First-principles data

With scalar-relativistic r2SCAN, we obtain for an isolated pair of neutral Rh and Au atoms (lowest electronic state found, the interaction energy over the bare nuclei's repulsion) (remark: not checked against measurements) a screening function (0.4 Å apart) of 0.0624, a screening function (0.45 Å apart) of 0.0488, a screening function (0.5 Å apart) of 0.0387, a screening function (0.6 Å apart) of 0.0254, a screening function (0.7 Å apart) of 0.0171 and a screening function (0.8 Å apart) of 0.0114.

With scalar-relativistic r2SCAN, we obtain for a pair of neutral Cl and Sn atoms in vacuum (lowest electronic state found, the interaction energy over the bare nuclei's repulsion) (remark: not checked against measurements) a screening function (0.25 Å apart) of 0.182, a screening function (0.3 Å apart) of 0.146, a screening function (0.35 Å apart) of 0.116, a screening function (0.4 Å apart) of 0.0933, a screening function (0.45 Å apart) of 0.0761 and a screening function (0.5 Å apart) of 0.0630.

With scalar-relativistic r2SCAN, we obtain for a pair of neutral Se and Xe atoms in vacuum (lowest electronic state found, the interaction energy over the bare nuclei's repulsion) (remark: not checked against measurements) a screening function (3.5 Å apart) of -1.68e-06.

With scalar-relativistic r2SCAN, we obtain for a pair of neutral B and La atoms in vacuum (lowest electronic state found, the interaction energy over the bare nuclei's repulsion) (remark: not checked against measurements) a screening function (0.45 Å apart) of 0.0882, a screening function (0.5 Å apart) of 0.0731, a screening function (0.6 Å apart) of 0.0504 and a screening function (0.7 Å apart) of 0.0356.

With scalar-relativistic r2SCAN, we obtain for an isolated pair of neutral Co and Sn atoms (lowest electronic state found, the interaction energy over the bare nuclei's repulsion) (remark: not checked against measurements; r2SCAN's free Co atom has a configuration that isn't the lowest in CCSD(T)) a screening function (1.6 Å apart) of 0.000738, a screening function (1.8 Å apart) of 0.000164, a screening function (2 Å apart) of -0.000121 and a screening function (2.2 Å apart) of -0.000253.

With scalar-relativistic r2SCAN, we obtain for a pair of neutral P and Ga atoms in vacuum (lowest electronic state found, the interaction energy over the bare nuclei's repulsion) (remark: not checked against measurements) a screening function (0.2 Å apart) of 0.264, a screening function (0.25 Å apart) of 0.206, a screening function (0.3 Å apart) of 0.161, a screening function (0.35 Å apart) of 0.126, a screening function (0.4 Å apart) of 0.101 and a screening function (0.45 Å apart) of 0.0822.

With scalar-relativistic r2SCAN, we obtain for a pair of neutral Be and Re atoms in vacuum (lowest electronic state found, the interaction energy over the bare nuclei's repulsion) (remark: not checked against measurements; lacks spin-orbit coupling, which matters here) a screening function (1.3 Å apart) of 0.00263, a screening function (1.4 Å apart) of 0.00168, a screening function (1.5 Å apart) of 0.000963, a screening function (1.6 Å apart) of 0.000429, a screening function (1.8 Å apart) of -0.000194 and a screening function (2 Å apart) of -0.000460.

Calculations on an isolated pair of neutral Mn and Nb atoms (lowest electronic state found, the interaction energy over the bare nuclei's repulsion) with scalar-relativistic r2SCAN (remark: not checked against measurements) yield a screening function (1.2 Å apart) of 0.00237, a screening function (1.3 Å apart) of 0.00131, a screening function (1.4 Å apart) of 0.000622, a screening function (1.5 Å apart) of 0.000204, a screening function (1.6 Å apart) of -2.79e-05 and a screening function (1.8 Å apart) of -0.000223.

Calculations on a pair of neutral Cu and Rh atoms in vacuum (lowest electronic state found, the interaction energy over the bare nuclei's repulsion) with scalar-relativistic r2SCAN (remark: not checked against measurements) yield a screening function (0.7 Å apart) of 0.0215, a screening function (0.8 Å apart) of 0.0143, a screening function (0.9 Å apart) of 0.00974, a screening function (1 Å apart) of 0.00668, a screening function (1.1 Å apart) of 0.00453 and a screening function (1.2 Å apart) of 0.00303.

Calculations on a pair of neutral Cl and Se atoms in vacuum (lowest electronic state found, the interaction energy over the bare nuclei's repulsion) with scalar-relativistic r2SCAN (remark: not checked against measurements) yield a screening function (1.1 Å apart) of 0.00891, a screening function (1.2 Å apart) of 0.00612, a screening function (1.3 Å apart) of 0.00403, a screening function (1.4 Å apart) of 0.00250, a screening function (1.5 Å apart) of 0.00140 and a screening function (1.6 Å apart) of 0.000621.

Calculations on an isolated pair of neutral O and Ba atoms (lowest electronic state found, the interaction energy over the bare nuclei's repulsion) with scalar-relativistic r2SCAN (remark: not checked against measurements) yield a screening function (0.2 Å apart) of 0.250, a screening function (0.25 Å apart) of 0.192, a screening function (0.3 Å apart) of 0.152, a screening function (0.35 Å apart) of 0.124, a screening function (0.4 Å apart) of 0.101 and a screening function (0.45 Å apart) of 0.0824.

With scalar-relativistic r2SCAN, we obtain for a pair of neutral Kr and La atoms in vacuum (lowest electronic state found, the interaction energy over the bare nuclei's repulsion) (remark: not checked against measurements) a screening function (0.8 Å apart) of 0.0160, a screening function (0.9 Å apart) of 0.0115 and a screening function (1 Å apart) of 0.00862.